DFT results

Formula  Space group  Method  Remark  Magnetic moment [μ_B/atom]  expt.
NiTcO<sub>3</sub>  No. 161  r²SCAN  -  0.00  -
Ca<sub>2</sub>HgF<sub>6</sub>  No. 166  r2SCAN+rVV10  -  0.00  -
cubic Laves phase YFe<sub>2</sub>  -  GGA-PBE  -  1.05  saturation moment per atom 0.97 μB
LaEuScZrO<sub>6</sub>  No. 7  r²SCAN  the magnetic order is undecided  0.70  -
Ba(ClO<sub>4</sub>)<sub>2</sub>  No. 70  r²SCAN  -  0.00  -
YTh<sub>2</sub>HO<sub>5</sub>  No. 156  GGA-PBE  -  0.00  -
Pt9Pb  I4/mmm  r²SCAN  -  0.00  -
Eu<sub>2</sub>Os<sub>2</sub>I  No. 194  r2SCAN+rVV10  the magnetic order is undecided  2.79  -
K2LiCrCl6  P-3m1  r2SCAN+U  -  0.00  -
W<sub>3</sub>Mo<sub>2</sub>Te<sub>6</sub>Cl<sub>6</sub>  No. 157  r2SCAN+rVV10  -  0.00  -
NiO  No. 225  r²SCAN  -  0.00  -
B<sub>8</sub>O<sub>11</sub>Cl<sub>2</sub>  No. 36  r2SCAN+rVV10  -  0.00  -
LiSr<sub>3</sub>Rh  No. 194  r2SCAN+rVV10  -  0.00  -
Ba3NiSb6  C2/m  r²SCAN  -  0.00  -
LiAuS  No. 138  GGA-PBE  -  0.00  -
ThPtH<sub>6</sub>  No. 174  r²SCAN  -  0.00  -
NaFeS<sub>2</sub>  No. 166  r2SCAN+rVV10  -  0.00  -
Ba<sub>2</sub>VSi<sub>2</sub>O<sub>7</sub>Br  No. 100  r2SCAN+U  -  0.00  -
ZnF<sub>2</sub>  No. 122  r²SCAN  -  0.00  -
Zr<sub>2</sub>NBr<sub>2</sub>  No. 164  rev-vdW-DF2  -  0.00  -
LiNi3O4  I4122  HSE06  -  0.12  -
Na<sub>7</sub>Zn<sub>2</sub>Te  No. 160  GGA-PBE  -  0.00  -
LiMoF<sub>4</sub>  No. 65  r²SCAN  -  0.50  -
CaGdAlTiO6  Pc  r2SCAN+U  the magnetic order is undecided  0.70  -
CsNiO2  I4/mcm  r²SCAN  the magnetic order is undecided  0.49  -
NiGa  No. 191  r²SCAN  -  0.00  -
K<sub>2</sub>Co(SeO<sub>3</sub>)<sub>2</sub>  No. 12  r2SCAN+U  the magnetic order is undecided  0.00  -
Na3VO4  I-42m  r²SCAN  -  0.00  -
Au<sub>2</sub>IBr  No. 101  r2SCAN+rVV10  -  0.00  -
Y<sub>2</sub>U<sub>2</sub>S<sub>3</sub>  No. 166  HSE06  -  0.00  -
Rb<sub>2</sub>Hf(BO<sub>3</sub>)<sub>2</sub>  No. 166  r²SCAN  -  0.00  -
KLaSe<sub>2</sub>  No. 166  GGA-PBE  -  0.00  -